1. cesium platinum iodide (Fm-3m), neutral Cs-site vacancy, cell size N_atoms = 36: DFT-PBEsol (remark: doubtful: the moment doesn't fit the electron count, so bands are partly filled on this k-mesh) M_tot per cell 0.741 Bohr magnetons, maximum spin magnetic moment on a single atom 0.019 Bohr magnetons
2. In4P3N (P-43m): DFT-PBE (remark: doubtful) D(E) averaged from about 0.4 eV below to about 0.4 eV above E_F 0.057 states/eV per atom